DFT results

## amorphous InGaZnO4 generated with a cooling rate of 270 K/ps, O atom (bonded to 2 In, 1 Ga and 1 Zn; 3.70 Å from the defect) at interstitial H (charge -1; as H on metal; nearest metals Ga at 1.6 Å, Zn at 2.3 Å, Zn at 2.5 Å, In at 3.1 Å and Ga at 3.1 Å)
LAK on r2SCAN geometries results
remark: such values missed their lab check; a learned potential made the glass; usually not the lowest form at this charge
quadrupole coupling C_Q of ¹⁷O: 1.58 MHz

## amorphous In-Ga-Zn oxide (In:Ga:Zn = 10:1:1), O atom (bonded to 4 In; 2.66 Å from the defect) at interstitial H (charge -1; as H on metal; nearest metals In at 1.9 Å, In at 1.9 Å, In at 2.4 Å, Zn at 2.7 Å and In at 3.0 Å)
HSE06 on r2SCAN geometries results
remark: such values missed their lab check; a learned potential made the glass; usually not the lowest form at this charge
quadrupole coupling C_Q of ¹⁷O: -2.34 MHz

## amorphous In-Ga-Zn oxide (In:Ga:Zn = 5:1:3), O atom (neighbours Zn at 1.84 Å (which has 4 O), In at 2.07 Å (5 O), In at 2.12 Å (5 O); 3.06 Å from the defect) at an O vacancy holding one H (charge +1; as H on metal; the missing O was bonded to 3 In and 1 Zn; nearest metals In at 1.9 Å, In at 2.5 Å, In at 2.5 Å, Zn at 2.6 Å and In at 3.3 Å)
DFT (r2SCAN) results
remark: such values missed their lab check; a learned potential made the glass; includes a lasting rearrangement of the glass
quadrupole coupling C_Q of ¹⁷O: 5.13 MHz
field-gradient asymmetry η: 0.28

## amorphous ternary oxide containing indium and zinc in a mole ratio of 1 to 3, O atom (bonded to 2 In and 2 Zn at 2.01 to 2.29 Å), no defects, quench #4
HSE06 on r2SCAN geometries results
remark: such values missed their lab check; a learned potential made the glass
quadrupole coupling C_Q of ¹⁷O: 3.63 MHz